Computed values

Q: What does DFT-PBE give for a S_N center in Ti4C3N (No. 166) (substitution level 1/4) (remark: doubtful: it includes the strain energy of another functional's geometry)?
A: The ΔE_sub is 2.39 eV.

Q: What does DFT-PBE give for a Cr_W center in WMoSe2S2 (No. 187) (substitution level 1/4) (remark: doubtful: it includes the strain energy of another functional's geometry)?
A: The ΔE_sub is 0.87 eV.

Q: What does DFT-r2SCAN give for an In_Ge center in Ru4GeSi3 (No. 146) (substitution level 1/4)?
A: The ΔE_sub is 1.40 eV.

Task: estimate the SevenNet-l3i5+D3(BJ) (machine-learned potential) result for P substituting for Te in a sheet of BiSbSe2Te (1 in 7).
Answer: ΔE_sub 0.49 eV

Task: estimate the DFT (LDA) result for a Bi_Sn center in zinc metastannate (ZnSnO3) (No. 12) (substitution level 1/6) (remark: doubtful: it includes the strain energy of another functional's geometry).
Answer: ΔE_sub 2.88 eV

Task: estimate the DFT-r2SCAN result for a Ni_Al center in G-phase MnAl12 (substitution level 1/24).
Answer: ΔE_sub -0.26 eV

Task: estimate the WC result for a Ba_K center (19-fold site) in K2Ag8Te3Se3 (No. 25) (substitution level 1/4) (remark: doubtful: it includes the strain energy of another functional's geometry).
Answer: ΔE_sub -2.12 eV

Task: estimate the MACE-MPA-0 (machine-learned potential) result for a Zn_Ga center (site 1 of 2) in Ga2Al3As4Sb (No. 8) (substitution level 1/6).
Answer: ΔE_sub 0.29 eV

Q: What does r2SCAN+D3(BJ)-ATM give for Mo substituting for Nb in LuNbSe4 (P-6m2) (under -1% of biaxial strain in the (0001) plane, 1 in 4) (remark: doubtful: it includes the strain energy of another functional's geometry)?
A: The ΔE_sub is 0.87 eV.

Q: What does PBE+D3(BJ) give for an I_Se center in In2SeS (No. 160) (substitution level 1/7) (remark: doubtful)?
A: The ΔE_sub is 0.72 eV.

Task: estimate the SevenNet-l3i5 (machine-learned potential) result for a Ca_Lu center in LuYO3 (No. 156) (substitution level 1/6).
Answer: ΔE_sub 3.57 eV

Task: estimate the PBE+D3(BJ) result for a Fe_Mo center in WMoS4 (No. 187) (substitution level 1/4).
Answer: ΔE_sub 2.85 eV

Task: estimate the vdW-DF-cx result for a Pb_Ag center in chalcopyrite silver indium sulfide (No. 122) (substitution level 1/8) (remark: doubtful: it includes the strain energy of another functional's geometry).
Answer: ΔE_sub 0.72 eV

Q: What does PET-MAD-S 1.6 (machine-learned potential) give for an Al_Si center in SnSiC2 (No. 160) (substitution level 1/7)?
A: The ΔE_sub is 0.40 eV.

Task: estimate the MACE-MPA-0 (machine-learned potential) result for an O_N center (next to 2 In and 4 Sc) in ScInN2 (No. 123) (substitution level 1/16).
Answer: ΔE_sub -3.16 eV

Q: What does DFT-PBE give for a C_O center (site 1 of 3) in BaAl5O9 (No. 194) (substitution level 1/18)?
A: The ΔE_sub is 7.78 eV.

Task: estimate the DFT-PBEsol result for a Pb_Ga center (4-fold site) in Ga4SnO8 (No. 12) (substitution level 1/8).
Answer: ΔE_sub 3.95 eV

Q: What does DFT-r2SCAN give for an O_N center (next to 6 W) in W2MoN3 (No. 187) (biaxial ε∥ = +2% on (0001), doping level 1/12)?
A: The ΔE_sub is -0.03 eV.

Q: What does DFT-PBE give for an Al_Si center (3-fold site) in SiSn (No. 40) (substitution level 1/16) (remark: doubtful: it includes the strain energy of another functional's geometry)?
A: The ΔE_sub is -0.35 eV.

Task: estimate the rev-vdW-DF2 result for a Ga_Ge center (site 2 of 4) in Ge2Si3 (No. 44) (substitution level 1/12) (remark: doubtful: it includes the strain energy of another functional's geometry).
Answer: ΔE_sub 0.43 eV

Q: What does PBEsol+D3(BJ) give for a Ge_Al center in alpha-lithium aluminate (+1% (0001) biaxial strain ({111} of the parent cubic lattice), 1 out of 13 replaced) (remark: doubtful: it includes the strain energy of another functional's geometry)?
A: The ΔE_sub is 5.84 eV.

Q: What does DFT-PBE give for a Sr_Ba center in tetragonal barium peroxide (substitution level 1/8)?
A: The ΔE_sub is 0.20 eV.

Task: estimate the PET-OMAD-S (machine-learned potential) result for Sb substituting for Si (next to 4 Si) in SnSi3 (P-6m2) (1 in 24).
Answer: ΔE_sub 0.56 eV

Q: What does MACE-MPA-0 (machine-learned potential) give for Al substituting for Sn (next to 3 Si and 1 Sn) in Sn2Ge3Si3 (P1) (1 in 8)?
A: The ΔE_sub is 0.03 eV.